Computed values

Task: estimate the HSE12s result for a V_Au^× center in Au1 Si1 Y1 in P-6m2 (supercell of 36 atoms).
Answer: D(E) averaged from about 0.4 eV below to about 0.4 eV above E_F 0.474 states/eV per atom

Q: What does DFT (PBEsol) give for Ge4 Hf2 Ni4 Ti1 in Immm?
A: The D(E) averaged from about 0.4 eV below to about 0.4 eV above E_F is 0.453 states/eV per atom.

Q: What does rev-vdW-DF2 give for Ca1 Cu1 Sn1 in P31m?
A: The D(E) averaged from about 0.4 eV below to about 0.4 eV above E_F is 0.470 states/eV per atom.

Task: estimate the rVV10 result for a Te_S center (site 6 of 7) in Nb2 S7 Se1 W2 in P1 (on 1 of 28 sublattice sites).
Answer: D(E) averaged from about 0.4 eV below to about 0.4 eV above E_F 0.525 states/eV per atom